DFT results

| Formula | Symmetry | System | Theory | Remark | Result |
|---|---|---|---|---|---|
| monoclinic (P21/c) ZrO2 with Te on 6.25% of the cation sites | - | stress-free, one quasi-random Zr30Te2O64 cell | DFT-HSE06 | - | mean static permittivity (at fixed strain) 20.0; lowest principal static permittivity (at fixed strain) 17.2; middle principal static permittivity (at fixed strain) 21.0; highest principal static permittivity (at fixed strain) 21.8 |
| acetylacetone (Hacac) adsorbed on the Ru(10$\bar{1}$5) surface | - | Hacac: acetylacetone (enol) | RPBE//rev-vdW-DF2 | the same calculation in rev-vdW-DF2 missed its lab check | adsorption energy (negative if bound) -0.82 eV; formation energy (against CH4(g), H2O(g) and H2(g)) 5.30 eV |
| gas-phase reaction [AlEt3]2 → 2 AlEt3 | - | - | a collision-limit estimate on CCSD(T)//PBE0-D3(BJ) | not checked against measurements | log10 of an upper bound on the high-pressure rate constant in s⁻¹ (200 °C) 10.6; log10 of an upper bound on the high-pressure rate constant in s⁻¹ (300 °C) 12.2 |
| Cu$_{65}$Si$_{35}$ (amorphous) | - | quenched from the melt | DFT-PBEsol | a learned potential made the glass | shortest distance from Si to the nearest Si 2.31 Å; shortest distance from Si to the nearest Cu 2.27 Å; shortest distance from Cu to the nearest Cu 2.36 Å |
| clean Mo(110) | - | reaction MoO2Cl2 → MoO2Cl* + Cl* at a full inhibitor layer of acetic acid (bound by AcOH → C2H3O* + O* + ½ H2; 3.9 per nm²), lateral cell area: 1.54 nm² | optB88-vdW//r2SCAN+rVV10 | not checked against measurements | reaction energy (from the separated reactants to the adsorbed products) -1.22 eV |
| clean Cu(111) | - | isopropoxodimethylaluminium adsorbed on a full inhibitor layer of acetylacetone (enol) (bound by Hacac → C5H7O2* + ½ H2; 2.7 per nm²), lateral cell area: 1.48 nm² | optB88-vdW//r2SCAN+rVV10 | not checked against measurements; the inhibitors move aside, over an unknown barrier | molecular adsorption energy (negative if bound) -1.40 eV |
| gas-phase reaction cyclo[CH2CH2CH2CHCH] → cyclo[CH2CHCH2CHCH] + H | - | - | ωB97M-V//PBE0-D3(BJ) | not checked against measurements | reaction enthalpy at 298 K 401.5 kJ/mol |
| Sn$_{2}$Sr$_{3}$O$_{7}$ | Cmc2$_{1}$ | - | DFT-PBEsol | not checked against measurements | static permittivity (at 0 K) 16.2 |
| gas-phase dissociation Ru(MeCp)(NH2)⁻ → Ru(NH2) + MeCp⁻ | - | - | ωB97M-V//ωB97X-D3(BJ) | not checked against measurements | dissociation energy at 0 K 2.97 eV |
| TaNi2TeSe | Pnma | r2SCAN structure, axes b < a < c | LAK + Boltzmann transport with a constant relaxation time | the same calculation in r2SCAN missed its lab check on Hall coefficients for a constant mean free path; without dispersion, so weakly bound layers or chains may lie too far apart; a component's sign depends on the scattering that is assumed; so anisotropic that a polycrystal's value can lie far from the mean; numerically unsure, as it hardly conducts in one direction | ordinary weak-field Hall coefficient at 295 K (negative if electron-like) (field along a) -2.84 ×10⁻¹⁰ m³/C; ordinary weak-field Hall coefficient at 295 K (negative if electron-like) (field along b) 0.183 ×10⁻¹⁰ m³/C; ordinary weak-field Hall coefficient at 295 K (negative if electron-like) (field along c) 6.06 ×10⁻¹⁰ m³/C; ordinary weak-field Hall coefficient at 295 K (negative if electron-like) (averaged over directions) 1.14 ×10⁻¹⁰ m³/C |
| Al$_{3}$Ni$_{5}$ | Cmmm | V$_{Ni}$ center, Wyckoff multiplicity 4, site symmetry ..2/m, a < b | r2SCAN + dilute-defect thermodynamics | this method missed its lab check on diffusion in compounds | effective (Arrhenius) formation energy at 300 °C (stoichiometric crystal) 1.22 eV; effective (Arrhenius) formation energy at 300 °C (0.2 at.% excess Al) 1.06 eV; effective (Arrhenius) formation energy at 300 °C (0.2 at.% excess Ni) 1.39 eV |
| ionizing electron–IrCl(OH) collision producing IrCl + OH⁺ + 2e in the gas phase | - | - | ωB97M-V//ωB97X-D3(BJ) | not checked against measurements | thermochemical threshold energy at 0 K 16.75 eV |
| amorphous InGaZnO4 of low density (5.53 g/cm³) | - | O atom (bonded to 1 In and 3 Zn at 1.94 to 2.12 Å), defect-free, quenched sample 7 | LAK on r2SCAN geometries | such values missed their lab check; a learned potential made the glass | quadrupole coupling C_Q of ¹⁷O 3.14 MHz |
| gas-phase dissociative ionization e⁻ + GaMe(AsH3) → GaMe⁺ + AsH3 + 2 e⁻ | - | - | r2SCAN-D4//ωB97X-D3(BJ) | not checked against measurements | thermochemical threshold energy at 0 K 7.83 eV |
| polar Pca2_1 ZrO$_{2}$(001) slab between the Ti faces of two TiN(111) electrodes shorted together | - | 4 cation planes thick, rock-salt TiN strained to fit the film, abrupt single-domain model, polarization counted from cubic fluorite, polarity named as it started, at the interface that the polarization points toward | r2SCAN+rVV10 | not checked against measurements; the film distorted out of its phase; the film reconstructed here | areal density of contacts from the film's O to the electrode's Ti 22.5 per nm²; shortest length of contacts from the film's O to the electrode's Ti 2.03 Å; mean length of contacts from the film's O to the electrode's Ti 2.16 Å; areal density of contacts from the film's Zr to the electrode's Ti 22.5 per nm²; shortest length of contacts from the film's Zr to the electrode's Ti 2.74 Å; mean length of contacts from the film's Zr to the electrode's Ti 3.23 Å |
| GeH(SiH$_{3}$)F-H + HF$_{2}$⁻ (aqueous Ge-H cleavage, SiGe cluster model) | - | 3 additional explicit water molecules, 1 M etchant, associative mechanism | ωB97M-V/SMD//B3LYP-D4 | this method missed its lab check; the change with temperature is unreliable; ωB97M-V's barriers for Ge and SiGe are far above those from measured etch rates | Gibbs energy barrier at 80 °C (largest rise from the reactants or any minimum reached first) 126.1 kJ/mol; log10 of the Eyring rate per bond in s⁻¹ (80 °C, 1 mol/L of etchant) -5.8 |